At the HSE06 hybrid DFT level, AgPN2 (space group I-42d) shows a net magnetic moment of 0.0 μB/atom. According to revTPSS, IrSi64 (space group R-3m) has a net magnetic moment of 0.0 μB/atom. At the r2SCAN meta-GGA level, Fe6Ge5 (space group C2/m) shows a net magnetic moment of 1.1 μB/atom. At the r2SCAN meta-GGA level, Sc5C (space group C2/m) shows a net magnetic moment of 0.0 μB/atom.